First-principles data

Si replacing Hf near the interface of (100)-oriented orthorhombic Hf0.5Zr0.5O2 on amorphous SiO2, o-Hf0.5Zr0.5O2, d = 6.3 Å from interface 1, 7 O neighbours | TASK (remark: one site in one model; the same calculation in HSE06 missed its lab check) | U_eff (q = 0) 4.56 eV | U_eff (q = -1) 0.01 eV